Computed values

Task: estimate the r2SCAN-D4//ωB97X-D3(BJ) result for the gas-phase dissociation AlMe2(acac) → AlMe2 + acac (acac: acetylacetonato) (remark: not checked against measurements).
Answer: ΔE_diss(0 K) 5.79 eV